Computed values

HSE06 predicts that a 2D form of Ge2SeTe (space group Pmc2_1) (3 layers thick) (remark: doubtful: the cells may differ in a second way, such as a distortion that only some of them made, so their differences needn't come from the stated change) has a computed band gap E_g of 0.62 eV.
PBEsol+D3 predicts that the (100) facet of MgGa2GeN4 (space group I-42m) (9.2 Å thick layer) has an E_vac − E_CBM of 5.59 eV.